- NiRu₃ in Pmmm, (110)-oriented surface, 4.3 Å film: DFT (PBEsol) D(E) averaged from about 0.2 eV below to about 0.2 eV above EF 1.242 states/eV per atom